| formula | space group | method | result |
|---|---|---|---|
| Ba₆As₃Br₂Cl | No. 164 | r²SCAN+rVV10 shifted to the HSE06 gap | theoretical onset above band gap 0.01 eV; onset of direct absorption at 10 per μm 2.47 eV; direct absorption at 589 nm 7.4 per μm; efficiency of an ideal solar cell 0.5 μm thick by direct absorption 27.1 % |
| Cs₂HgI | No. 63 | r²SCAN+rVV10 | colour CIELAB (L*) 35; colour CIELAB (a*) 8; colour CIELAB (b*) 4; colour CIELAB (C*) 9 |
| SrFe(PO₄)₂ | No. 2 | r²SCAN+U | field gradient Vzz (Sr) 6.37 ×10²¹ V/m²; field gradient's asymmetry (Sr) 0.20; quadrupole coupling size (Sr) 47.0 MHz; highest NQR line (Sr) 7.80 MHz; field gradient Vzz (Fe) -5.56 ×10²¹ V/m²; field gradient's asymmetry (Fe) 0.84 |
| La₉Bi₅O₅ | No. 85 | r²SCAN+rVV10 | volume 27.4 Å³/atom |
| Tb2Cu(SO4)2(OH)4 | P21/c | r2SCAN | electron mass (along b) 3.6 m_e; electron mass (at 2° from c) 19 m_e |
| BaSn₂Cl₆ | No. 12 | r²SCAN+rVV10 | band centre from the valence band top (filled shells, Cl 3p) -2.25 eV |
| PbLuF5 | C2/c | r²SCAN shifted to the HSE06 gap+SOC | onset of direct absorption at 1 per μm 6.03 eV; theoretical onset above band gap 0.16 eV; onset of direct absorption at 10 per μm 6.32 eV; direct absorption at 589 nm 0.00 per μm; efficiency of an ideal solar cell 0.5 μm thick by direct absorption 0.0 % |
| FePd₉Sb₂ | No. 123 | r2SCAN | plasma frequency 2.46 eV; rms Fermi velocity 2.87 ×10⁵ m/s; resistivity times mean free path 26.6 ×10⁻¹⁶ Ω m²; lowest plasma frequency 2.35 eV; highest plasma frequency 2.51 eV; resistivity times mean free path along best axis 26.0 ×10⁻¹⁶ Ω m² |